{"formula": "gas-phase ligand-exchange reaction BBr3 + Al(CH3)2Cl → BBr2Cl + Al(CH3)2Br", "xc": "PBE0-D3(BJ)//ωB97X-D3(BJ)", "remark": "not checked against measurements", "enthalpy of the singlet transition state for step 2 of 2 relative to the separated reactants at 298 K [kJ mol⁻¹]": -32.7}